Calculated properties

1. loss of one H atom from adsorbed C2H5 to the Mo(111) surface, leaving CH3CH* and H*: RPBE//rev-vdW-DF2 activation energy from the adsorbed reactant 0.70 eV
2. the reaction CCCC* → 2 C2* on Ru(0001): rev-vdW-DF2 (remark: this method missed its lab check; the barrier may be too low, as DFT didn't follow the whole path) activation energy from the adsorbed reactant 1.25 eV
3. SiI2CH3* → SiICH3* + I* on the Si-terminated tetragonal MoSi2(112) surface: optB88-vdW//rev-vdW-DF2 (remark: the same calculation in rev-vdW-DF2 missed its lab check) activation energy from the adsorbed reactant 0.43 eV
4. loss of one H atom from adsorbed CH3C(CH2)NH2 to the surface, forming CH2C(CH2)NH2* and H*, on Al-terminated CuAl2(001) (θ phase): optB88-vdW//rev-vdW-DF2 (remark: the same calculation in rev-vdW-DF2 missed its lab check) activation energy from the adsorbed reactant 1.54 eV, TS energy vs. gas-phase reactant -0.35 eV